Calculations on C10H14MnO12 (C2/c, monoclinic) with r2SCAN+U+rVV10 yield a valence-band effective DOS at 300 K of 6.4e+20 cm^-3, a separation of the two highest valence bands in the VBM spin channel of 0.00 eV and a separation of the valence-band edges of the two spin channels of 0.52 eV. Calculations on Ag1 As2 K1 Si1 (Cmme, orthorhombic) with r2SCAN+rVV10 shifted to the HSE06 gap yield a n(0) of 2.89, a clamped-ion dielectric permittivity ε(∞) of 8.38, a refractive index n (λ = 589 nm) of 3.01, a long-wavelength birefringence of 0.708, a birefringence value (Δn) at λ = 589 nm of 0.682 and a direct absorption onset at α = 1 μm⁻¹ of 1.19 eV. Calculations on Mo3 Ta1 W5 (P-1, triclinic) with r²SCAN yield a tantalum 5d density of states at the Fermi energy per eV per tantalum atom of 0.30, a tungsten 5d density of states at the Fermi energy per eV per tungsten atom of 0.31 and a molybdenum 4d density of states at the Fermi energy per eV per molybdenum atom of 0.32. With r²SCAN, we obtain for Ga2 Hf6 Zn1 (P-62m, hexagonal) an ε_2 at 0.5 eV excluding the intraband (Drude) term of 37, an ε_2 at 0.75 eV excluding the intraband (Drude) term of 23, an ε_2 at 1 eV excluding the intraband (Drude) term of 18, an ε_2 at 1.25 eV excluding the intraband (Drude) term of 18, an ε_2 at 1.5 eV excluding the intraband (Drude) term of 19 and an ε_2 at 2 eV excluding the intraband (Drude) term of 24.